[HSE06 hybrid DFT] wurtzite AlN (P63mc), Ga on Al's site next to Ge on Al's site, charge 0, spin 1/2, about Cs symmetry, nucleus: N with 3 Al at 1.86 to 1.90 Å and 1 Ge at 1.97 Å, 1.97 Å from the atom with the most spin, mean of 2 alike (remark: this charge is never the stable one): ¹⁴N principal hyperfine coupling constant (smallest in magnitude) = 72.8 MHz, intermediate-magnitude principal value of the ¹⁴N hyperfine tensor = 72.9 MHz, largest-magnitude principal value of the ¹⁴N hyperfine tensor = 91.7 MHz, core polarisation term of the ¹⁴N isotropic HFCC = -5.00 MHz